First-principles data

Q: What does r²SCAN give for La2MgPt4Sn3 (P-4m2)?
A: The g(E<sub>F</sub>) is 0.48 per eV per atom.

Q: What does r²SCAN give for monoclinic NiSc<sub>5</sub> (C2/m)?
A: The g(E<sub>F</sub>) is 0.84 per eV per atom.